Formula	Symmetry	Case	Method	Result
AlSc2InN4	P3m1	-	DFT-PBE	V/N 14 Å3/atom
TaNbO5	C2/m	-1% uniaxial strain along [010]	BLYP	calculated VBM–CBM gap 1.9 eV
PbBaCs2Cl6	P4/mmm	at 4 GPa	DFT-PBE	a-axis lattice constant 5.613 Å; c lattice constant 11.21 Å; density ρ 3.871 g/cm3; average distance from each atom to its closest neighbor 2.999 Å; shortest Pb–neighbor distance in the first coordination shell 2.725 Å; longest Pb bond length in the first coordination shell 2.807 Å
ZrHfCN	P4/mmm	-	PET-OMAD-S (machine-learned potential)	lowest optical phonon frequency at Γ (imaginary shown as negative) 179.8 cm-1